ferroelectric orthorhombic HfO₂, nearest-neighbor Si_Hf–V_O pair, charge +1, spin 1/2, on the O site with 4 Hf at a mean 2.18 Å, about C1 symmetry, nucleus: Hf with 6 O at 2.03 to 2.23 Å, 3.48 Å from the atom with the most spin / PBEsol on HSE06 geometries (remark: hardly checked against measurements for such a metal; the electron may be partly the host's own; the orbital term is left out, and may be large; the isotropic part lacks core polarization) / ¹⁷⁷Hf isotropic hyperfine parameter a_iso 108 MHz / ¹⁷⁷Hf dipolar HFC A_dip (A∥ = A_iso + 2A_dip) 11.3 MHz